First-principles data

At the RPBE//rev-vdW-DF2 level, the elementary step Al(C2H5)3* → Al(C2H5)2* + C2H5* over the Al termination of Al3Ta(110) in the presence of preadsorbed tantalum (17.9 atoms/nm²) (1.4 nm² surface supercell) (remark: an adsorbed state may be short-lived; it may split as it lands; no saddle, as the path falls straight to the products; the top lies below the separated reactants or products) shows a ΔE_max of the proposed path vs. adsorbed reactant of -0.25 eV.
According to r2SCAN ΔSCF on r2SCAN+rVV10 geometries, a Sn atom (bonded to 4 N, and to O of the surface) of intact adsorbed Sn(NMe2)4 on monoclinic ZrO2(-111) hydroxylated to 4.5 bridged OH groups/nm² (adsorption density 0.75 nm⁻²) (remark: not checked against measurements; a bond of the surface opens) has a core-level Sn 3d5/2 binding-energy shift relative to Sn bonded to 4 N in gaseous Sn(NMe2)4 of -0.48 eV, an initial-state part of the Sn 3d5/2 shift (relative to Sn bonded to 4 N in gaseous Sn(NMe2)4) of 0.54 eV and a final-state (screening) part of the Sn 3d5/2 shift (relative to Sn bonded to 4 N in gaseous Sn(NMe2)4) of -1.02 eV.
At the PBEsol (partly with r2SCAN force constants) + T-matrix level, a S atom occupying a N lattice site in beta-silicon nitride (space group P63/m) (N position 2c on the triad axis, defect with net charge -1) (remark: not checked against measurements; the defect's scattering is probably a little low; a charged defect's resonance can depend on the cell's size; this method makes the pure crystal's conductivity far too high) shows a lowest phonon scattering resonance frequency (sharp or broad) from phase-shift analysis of 4.8 THz.
According to DFT-HSE06, a Br atom occupying an O lattice site in bixbyite indium(III) oxide (charge +2, spin 1/2, about C1 symmetry, nucleus: In with 6 O at 2.11 to 2.27 Å, 2.27 Å from the atom with the most spin) (remark: the isotropic part lacks core polarization) has a ¹¹⁵In hyperfine A-tensor eigenvalue with the smallest absolute value of -64.6 MHz, an indium-115 hyperfine tensor eigenvalue with the second-largest absolute value of -65.9 MHz and a ¹¹⁵In HFC tensor principal value of greatest magnitude of -71.8 MHz.
At the LC-ωPBE-D3(BJ)/SMD//B3LYP-D4 level, Si-C scission of SiF3-C6H5 by OH⁻ in water, modelling a low-k film before or after plasma exposure (3 additional explicit H₂O, etchant at 1 mol L⁻¹, associative reaction path) (remark: this method missed its lab check; no saddle was found, so a constrained structure stands in for it) shows a ΔG‡(TS1) vs. separated reactants (Si–O formation + H transfer, 25 °C) of 34.3 kJ/mol.
According to r2SCAN+rVV10, the band of the bend of CH bonded to two C and Ir (mixed with the C-C stretch of CH bonded to two C and Ir; the 2nd highest in wavenumber of 5 such; 2 modes per cell) at the reacting site before the step C5H5* + H* → CpH (earlier: CpH dissociates at a bond to H) on pristine Ir(111) slab (1.0 nm² supercell) has a proportion of the band due to the named motion of 76 %.
At the DFT-HSE06 level, Mg on Hf's site next to a vacancy of O in HfZrO4 (space group Pc) (an ordered alloy, in its lowest form at each charge) (remark: the supercell may bias an open shell's anisotropy; a doubtful electronic state; not checked against measurements) shows a change in charged-state formation energy at EF = VBM, q = -1, hydrostatic ΔV/V = -1.5% of 4 meV, a change in charged-state formation energy at EF = VBM, q = -1, hydrostatic ΔV/V = +1.5% of -16 meV, an E_form(ε_biax = -2%) − E_form(ε_biax = 0), (001) plane, q = -1, EF = EV of -133 meV, an E_form(ε_biax = +2%) − E_form(ε_biax = 0), (001) plane, q = -1, EF = EV of 2 meV, a strain-induced shift in formation energy for charge state q = -1 with EF at the valence band maximum, uniaxial stress along [100], ε = -1% of -48 meV and a strain-induced shift in formation energy for charge state q = -1 with EF at the valence band maximum, uniaxial stress along [100], ε = +1% of 35 meV.
According to DFT-r2SCAN, palladium (space group Fm-3m) (under [100] uniaxial tensile stress) (remark: a lower, probably false magnetic state was set aside; past the first instability in r2SCAN) has a stiffness of the softest long-wavelength acoustic mode at a tensile strain of 7.5% of -1.6 GPa, a stiffness of the softest long-wavelength acoustic mode at a tensile strain of 10% of -3.6 GPa, a stiffness of the softest long-wavelength acoustic mode at a tensile strain of 12.5% of -5.8 GPa, a stiffness of the softest long-wavelength acoustic mode at a tensile strain of 20% of -12.1 GPa and a stiffness of the softest long-wavelength acoustic mode at a tensile strain of 30% of -30.7 GPa.
According to collision-limit rate theory on ωB97M-V//ωB97X-D3(BJ), the gas-phase protolysis Ni(tmeda)Cl2 + (CH3)2NNH2 → Ni(CH3N(CH3)NH)(tmeda)Cl + HCl (tmeda: tetramethylethylenediamine) (remark: this method missed its lab check on rates; no saddle was found, and the real rate may be far lower; a ground state's spin is unsure) has a log10 k∞ at 100 °C (upper limit, k∞ in cm³ molecule⁻¹ s⁻¹) of -29.2, a log10 k∞ at 200 °C (upper limit, k∞ in cm³ molecule⁻¹ s⁻¹) of -25.4, a log10 k∞ at 300 °C (upper limit, k∞ in cm³ molecule⁻¹ s⁻¹) of -22.9 and a log10 k∞ at 400 °C (upper limit, k∞ in cm³ molecule⁻¹ s⁻¹) of -21.1.
At the LC-ωPBE + transition-state theory with a kT/h prefactor level, a Si-centred dangling bond with three O neighbours near the interface between nitrided SiO2 and Si0.75Ge0.25(110) strained to Si (6.1 Å into the amorphous SiO2 from interface 1, total charge 0, reaction: Si• + H2O → Si-OH + H) (remark: one path at one site in one model; the bonds that change differ from those named; only one step of a longer route, starting from an intermediate; the products have a lower arrangement; not checked against measurements) shows a zero-point-corrected log10 of the reverse reaction rate in s⁻¹ at 125 °C of -2.0 and a zero-point-corrected log10 of the reverse reaction rate in s⁻¹ at 400 °C of 4.3.
According to optB86b-vdW, a bilayer of GaSe-type Ga2SSe (Se-Ga-Ga-S from the bottom) on HfS2 sliding from AbC AccA to AbC BaaB stacking (sites labeled bottom to top, uppercase for anions and lowercase for cations, strained to the same lattice parameter) (remark: not checked against measurements) has an in-plane lattice parameter a of 3.648 angstrom, a change in the electrostatic potential jump, upper minus lower vacuum of -69.4 mV and a switchable out-of-plane polarization P_2D (half the absolute change in dipole per area) of 0.307 pC/m.
At the DFT-HSE06 level, Ge on As's site in luzonite Ga3AlAs4 (space group P-43m) (an ordered alloy) shows a shortest Ge–Ga bond length, q = 0 of 2.42 angstrom and a displacement of Ge from the lattice site in charge state 0 of 0.08 angstrom.
According to PBEsol ΔSCF on r2SCAN+rVV10 geometries, a C atom (bonded to 2 F and C, and to O of the surface) of intact adsorbed hexafluorobutadiene on clean MgO(100) (adsorption density 0.71 nm⁻²) (remark: not checked against measurements; at best metastable, as a reacted form is lower; less sure, as electrons probably drifted into a level that the hole pulls down) has a chemical shift ΔEb of the carbon 1s binding energy relative to carbon bonded to 2 fluorine atoms and to carbon in C4F6 vapour of -0.90 eV.
According to DFT-r2SCAN, a Zn atom (bonded to 4 O at 1.91 to 2.01 Å) (the lower in coupling of 2 such) in amorphous In-Zn oxide (In:Zn = 1:5) (defect-free, quenched sample 3) (remark: such values missed their lab check; a learned potential made the glass) has a nuclear quadrupole coupling constant C_Q of ⁶⁷Zn of 17.3 MHz and a quadrupole asymmetry parameter η of 0.25.
At the PBE0-D3(BJ) on r2SCAN+rVV10 geometries level, the reaction B-C + HBr → B-Br + H-C of one molecule with one B-C bond in a-SiBCN containing 8 at.% H (Si28B24N54C8H10 cell) (at the bond with the most stable TS found) (remark: barely checked against measurements; the glass is a bond-switching model; this glass's gap and easiest reactions may be those of defects; probably about 0.2 eV too low, to judge by coupled cluster on molecules; the molecule may have easier ways to react) shows a reaction barrier measured from the molecule's most stable state beside the bond of 2.03 eV.
At the PBEsol on r2SCAN geometries level, an added Na atom in a-NbN (geometry-optimized from the largest cavities, site average) (remark: the same calculation in r2SCAN missed its lab check; a learned potential made the glass; an estimate, as the glass settled further at some sites; the glass settled further at some sites; single hops understate the barrier to diffusion) shows a transition-state solution energy for the easiest hop, relative to bulk sodium of 2.88 eV.
According to r2SCAN+rVV10 on rescaled rev-vdW-DF2 geometries, S-doped Mo(111) (one substitutional S in the topmost layer) (remark: the same calculation in rev-vdW-DF2 missed its lab check on pure metals) has an E_sub (S from H2S(g) − H2(g), Mo to Mo(s)) of -2.30 eV and a segregation energy ΔE_seg referenced to a like site 5.2 Å beneath the surface (negative values favour this site) of -3.98 eV.
According to r2SCAN+rVV10 on rev-vdW-DF2 geometries, an ordered monolayer of the alcohol C8H18O (R-OH → RO* + ½ H2, R = octyl) on bare NiAl(110) (remark: not checked against measurements; a small difference, which magnifies errors) has a reaction energy per additional molecule as coverage goes from 3.46 to 4.33 nm⁻² (negative if favourable) of -1.9 eV.
According to DFT-HSE06, a defect pair of an Al vacancy and a Zr atom occupying an Al lattice site in wurtzite aluminum nitride (charge -1, spin 1/2, about C1 symmetry, nucleus: Zr with 5 N at 1.93 to 2.52 Å, part of the defect, 4.27 Å from the atom with the most spin) (remark: the sign means little, as η is near 1) has a ⁹¹Zr quadrupole coupling constant CQ of -40.1 MHz and a η of 0.95.
According to PBEsol ΔSCF on r2SCAN+rVV10 geometries, a surface Co atom (bonded to 9 Co, and to C of the adsorbate; 0.1 Å above the adsorbate-free surface's top heavy atom; one of 3 alike) beside reacted CF2 (split into CF (on Co) and F (on Co)) on pristine cobalt (0001) substrate (adsorption density 1.19 nm⁻²) (remark: its lab check passed, but had no case like this; its calibration, in a metal, may not carry over; other products may be lower; about the mean of a spin-split line) has a Co 2p3/2 core-level binding energy relative to EF (calibrated against one experimental peak) of 778.30 eV.
According to RPBE on r2SCAN geometries, Ag diffusion via vacancies in trinickel silicide (space group Pm-3m) (substitutional on the Ni site, paired with V_Ni) (remark: the same calculation in r2SCAN missed its lab check; an upper bound) has an activation energy of diffusion at a fixed vacancy concentration of 0.75 eV.
At the DFT-r2SCAN level, an O atom (bonded to 1 In, 2 Ga and 1 Zn at 1.90 to 2.39 Å) in amorphous In-Ga-Zn oxide (In:Ga:Zn = 1:2:1) (defect-free, quenched sample 6) (remark: such values missed their lab check; a learned potential made the glass) shows a ¹⁷O NMR quadrupolar coupling parameter C_Q of 2.50 MHz and a quadrupole asymmetry parameter η of 0.67.
At the DFT-HSE06 level, F on O's site in amorphous In-Ga oxide (In:Ga = 1:1) (at an O site originally bonded to Ga at 1.82 Å, Ga at 2.01 Å, In at 2.16 Å, In at 2.20 Å) (remark: a learned potential made the glass; not checked against measurements; one site in one model) shows a Fermi level, counted upwards from the conduction band minimum, at which the ion takes two electrons and parts into a neutral O vacancy and a distant ion (charge +1) of 0.49 eV.
At the r2SCAN with HSE06 band edges level, Si at an interstitial site in Al3InP4 (space group P-43m) (alloy with an ordered atomic arrangement) (remark: a lower state may be missing; the guest may have taken a host atom's site; the host's gap may be too narrow) shows an ε(2+/0) − Ev of 1.26 eV and an Ec − ε(2+/0) of 1.14 eV.